Within PBEsol, TaNb₂AsSb₂ [Imm2, No. 44] is found to have a lowest optical phonon frequency at Γ (imaginary shown as negative) of 38.10 cm^-1.